Simulation summary

Q: What does the Bethe-Salpeter equation (on r²SCAN's bands) give for Ba2ZrTiO6 (Fm-3m, #225)?
A: The binding energy of the lowest singlet exciton by the Bethe-Salpeter equation is 0.525 eV, the height of the first bright exciton above the lowest singlet is 399 meV, the total oscillator strength of the first bright exciton is 2.29 per nm³ and the height of the lowest singlet exciton above the lowest triplet is 50.2 meV.

Q: What does the Bethe-Salpeter equation (on r²SCAN's bands) give for Ba2OS (P4/nmm, #129)?
A: The binding energy of the lowest singlet exciton by the Bethe-Salpeter equation is 0.355 eV, the height of the first bright exciton above the lowest singlet is 130 meV, the total oscillator strength of the first bright exciton is 0.68 per nm³ and the height of the lowest singlet exciton above the lowest triplet is 13.0 meV.

Q: What does the Bethe-Salpeter equation (on r²SCAN's bands) give for BaPt(CN)4 (P4/mmm, #123)?
A: The binding energy of the lowest singlet exciton by the Bethe-Salpeter equation is 1.231 eV, the height of the first bright exciton above the lowest singlet is 0.000 meV, the total oscillator strength of the first bright exciton is 1.00 per nm³, the best-polarised oscillator strength of the first bright exciton is 3.0 per nm³ and the height of the lowest singlet exciton above the lowest triplet is 291.3 meV.

Task: estimate the the Bethe-Salpeter equation (on r²SCAN's bands) result for Na4TiS4 (I-42m).
Answer: binding energy of the lowest singlet exciton by the Bethe-Salpeter equation 1.860 eV, height of the first bright exciton above the lowest singlet 250 meV, total oscillator strength of the first bright exciton 0.25 per nm³, best-polarised oscillator strength of the first bright exciton 0.7 per nm³ and height of the lowest singlet exciton above the lowest triplet 175.6 meV

Q: What does the Bethe-Salpeter equation (on r²SCAN's bands) give for BaPtH4 (C2/c, #15)?
A: The binding energy of the lowest singlet exciton by the Bethe-Salpeter equation is 0.517 eV, the height of the first bright exciton above the lowest singlet is 0.000 meV, the total oscillator strength of the first bright exciton is 3.86 per nm³, the best-polarised oscillator strength of the first bright exciton is 11.6 per nm³ and the height of the lowest singlet exciton above the lowest triplet is 584.4 meV.

Task: estimate the the Bethe-Salpeter equation (on r²SCAN's bands) result for SrPb2Cl6 (P-62m).
Answer: binding energy of the lowest singlet exciton by the Bethe-Salpeter equation 0.315 eV, height of the first bright exciton above the lowest singlet 16 meV, total oscillator strength of the first bright exciton 1.90 per nm³, best-polarised oscillator strength of the first bright exciton 5.7 per nm³ and height of the lowest singlet exciton above the lowest triplet 137.9 meV

Task: estimate the the Bethe-Salpeter equation (on r²SCAN's bands) result for CaGaF5 (C2/c, #15).
Answer: binding energy of the lowest singlet exciton by the Bethe-Salpeter equation 1.804 eV, height of the first bright exciton above the lowest singlet 362 meV, total oscillator strength of the first bright exciton 1.00 per nm³, best-polarised oscillator strength of the first bright exciton 3.0 per nm³ and height of the lowest singlet exciton above the lowest triplet 193.1 meV

Q: What does the Bethe-Salpeter equation (on r²SCAN's bands) give for RbH2PO4 (P1, #1) (gap: G0W0)?
A: The binding energy of the lowest singlet exciton by the Bethe-Salpeter equation is 1.442 eV, the height of the first bright exciton above the lowest singlet is 791 meV and the height of the lowest singlet exciton above the lowest triplet is 194.2 meV.

Task: estimate the the Bethe-Salpeter equation (on r²SCAN's bands) result for RbTlSe (Pnma, #62).
Answer: binding energy of the lowest singlet exciton by the Bethe-Salpeter equation 0.387 eV and height of the lowest singlet exciton above the lowest triplet 75.6 meV

Task: estimate the the Bethe-Salpeter equation (on r²SCAN's bands) result for LiPO2F2 (C2/m, #12) (gap: G0W0).
Answer: binding energy of the lowest singlet exciton by the Bethe-Salpeter equation 2.298 eV, height of the first bright exciton above the lowest singlet 102 meV, separation of the lowest singlet from the first that isn't dark 102 meV, total oscillator strength of the first bright exciton 0.42 per nm³, best-polarised oscillator strength of the first bright exciton 1.2 per nm³ and height of the lowest singlet exciton above the lowest triplet 407.8 meV

Task: estimate the the Bethe-Salpeter equation (on r²SCAN's bands) result for HgSeO2F (P-1, #2).
Answer: binding energy of the lowest singlet exciton by the Bethe-Salpeter equation 1.295 eV, height of the first bright exciton above the lowest singlet 93 meV, total oscillator strength of the first bright exciton 0.24 per nm³, best-polarised oscillator strength of the first bright exciton 0.7 per nm³ and height of the lowest singlet exciton above the lowest triplet 644.7 meV

Q: What does the Bethe-Salpeter equation (on r²SCAN's bands) give for elpasolite Cs2LiYBr6 (gap: HSE06)?
A: The binding energy of the lowest singlet exciton by the Bethe-Salpeter equation is 1.280 eV, the height of the first bright exciton above the lowest singlet is 389 meV, the total oscillator strength of the first bright exciton is 3.45 per nm³, the best-polarised oscillator strength of the first bright exciton is 3.4 per nm³ and the height of the lowest singlet exciton above the lowest triplet is 151.1 meV.

Task: estimate the the Bethe-Salpeter equation (on r²SCAN's bands) result for K2HfS2F2 (C2/m).
Answer: binding energy of the lowest singlet exciton by the Bethe-Salpeter equation 0.920 eV, height of the first bright exciton above the lowest singlet 0.000 meV, separation of the lowest singlet from the first that isn't dark 0.000 meV, total oscillator strength of the first bright exciton 1.99 per nm³, best-polarised oscillator strength of the first bright exciton 6.0 per nm³ and height of the lowest singlet exciton above the lowest triplet 125.8 meV

Task: estimate the the Bethe-Salpeter equation (on r²SCAN's bands) result for K2O (P-62m, #189).
Answer: binding energy of the lowest singlet exciton by the Bethe-Salpeter equation 0.569 eV, height of the first bright exciton above the lowest singlet 0.000 meV, total oscillator strength of the first bright exciton 0.42 per nm³ and best-polarised oscillator strength of the first bright exciton 1.3 per nm³

Q: What does the Bethe-Salpeter equation (on r²SCAN's bands) give for Na2O (P42/mnm) (gap: G0W0)?
A: The binding energy of the lowest singlet exciton by the Bethe-Salpeter equation is 0.507 eV, the separation of the first bright exciton from the lowest singlet is 0.000 meV, the separation of the lowest singlet from the first that isn't dark is 0.000 meV, the total oscillator strength of the first bright exciton is 0.54 per nm³, the best-polarised oscillator strength of the first bright exciton is 1.6 per nm³ and the height of the lowest singlet exciton above the lowest triplet is 52.3 meV.

Q: What does the Bethe-Salpeter equation (on r²SCAN's bands) give for HgKr3 (P63/mmc, #194)?
A: The binding energy of the lowest singlet exciton by the Bethe-Salpeter equation is 1.655 eV, the height of the first bright exciton above the lowest singlet is 0.000 meV and the height of the lowest singlet exciton above the lowest triplet is 1480.4 meV.

Q: What does the Bethe-Salpeter equation (on r²SCAN's bands) give for K2ReNCl4 (P4mm, #99)?
A: The binding energy of the lowest singlet exciton by the Bethe-Salpeter equation is 1.659 eV and the height of the lowest singlet exciton above the lowest triplet is 453.0 meV.

Q: What does the Bethe-Salpeter equation (on r²SCAN's bands) give for GaB2F7 (P1)?
A: The binding energy of the lowest singlet exciton by the Bethe-Salpeter equation is 1.898 eV, the height of the first bright exciton above the lowest singlet is 0.000 meV, the total oscillator strength of the first bright exciton is 5.26 per nm³, the best-polarised oscillator strength of the first bright exciton is 15.8 per nm³ and the height of the lowest singlet exciton above the lowest triplet is 2541.7 meV.

Q: What does the Bethe-Salpeter equation (on r²SCAN's bands) give for AgBeF3 (Cmc21, #36)?
A: The binding energy of the lowest singlet exciton by the Bethe-Salpeter equation is 1.656 eV, the height of the first bright exciton above the lowest singlet is 535 meV, the total oscillator strength of the first bright exciton is 0.12 per nm³, the best-polarised oscillator strength of the first bright exciton is 0.4 per nm³ and the height of the lowest singlet exciton above the lowest triplet is 384.9 meV.

Q: What does the Bethe-Salpeter equation (on r²SCAN's bands) give for NH4NO3 (Cmm2, #35)?
A: The binding energy of the lowest singlet exciton by the Bethe-Salpeter equation is 4.182 eV, the height of the first bright exciton above the lowest singlet is 2795 meV, the separation of the lowest singlet from the first that isn't dark is 2735 meV, the total oscillator strength of the first bright exciton is 3.92 per nm³, the best-polarised oscillator strength of the first bright exciton is 11.8 per nm³ and the height of the lowest singlet exciton above the lowest triplet is 427.7 meV.

Q: What does the Bethe-Salpeter equation (on r²SCAN's bands) give for Cs3BeI5 (I4/mcm, #140)?
A: The binding energy of the lowest singlet exciton by the Bethe-Salpeter equation is 0.818 eV, the height of the first bright exciton above the lowest singlet is 112 meV, the separation of the lowest singlet from the first that isn't dark is 112 meV, the total oscillator strength of the first bright exciton is 0.14 per nm³, the best-polarised oscillator strength of the first bright exciton is 0.2 per nm³ and the height of the lowest singlet exciton above the lowest triplet is 315.8 meV.

Q: What does the Bethe-Salpeter equation (on r²SCAN's bands) give for Ge2ON2 (Cmc21, #36)?
A: The binding energy of the lowest singlet exciton by the Bethe-Salpeter equation is 0.339 eV, the height of the first bright exciton above the lowest singlet is 0.000 meV, the total oscillator strength of the first bright exciton is 0.28 per nm³, the best-polarised oscillator strength of the first bright exciton is 0.9 per nm³ and the height of the lowest singlet exciton above the lowest triplet is 89.0 meV.

Task: estimate the the Bethe-Salpeter equation (on r²SCAN's bands) result for As8O13 (R3m, #160) (gap: G0W0).
Answer: binding energy of the lowest singlet exciton by the Bethe-Salpeter equation 1.563 eV, height of the first bright exciton above the lowest singlet 0.000 meV, separation of the lowest singlet from the first that isn't dark 0.000 meV, total oscillator strength of the first bright exciton 0.11 per nm³, best-polarised oscillator strength of the first bright exciton 0.2 per nm³ and height of the lowest singlet exciton above the lowest triplet 415.3 meV

Task: estimate the the Bethe-Salpeter equation (on r²SCAN's bands) result for Cs3P7 (P41, #76) (gap: HSE06).
Answer: binding energy of the lowest singlet exciton by the Bethe-Salpeter equation 1.108 eV, separation of the lowest singlet from the first that isn't dark 336 meV and height of the lowest singlet exciton above the lowest triplet 232.4 meV